Calculated properties

Crystal & Case & Theory & Remark & ETS − EIS, with the adsorbed reactant as initial state [eV] \\
\hline
CCHCH2CCCHCHC(a) → CCHCH2CC(a) + CHCHC(a) on the ruthenium (0001) surface & - & RPBE//rev-vdW-DF2 & - & 1.16 \\
surface reaction *HF → *F + *H on the Mo(110) surface already carrying 7.1 fluorine atoms per nm² & supercell area of 1.12 nm² & RPBE//rev-vdW-DF2 & the layer rearranges into a higher form than its reference, and a lower one may exist; an adsorbed state may be short-lived; the reactant is unbound in this method, so this means little & 0.57 \\